Simulation summary

V<sub>2</sub>Bi<sub>2</sub>Ga<sub>2</sub>O<sub>9</sub> (Pbam); PBE+U; volume per atom 14.1 Å3/atom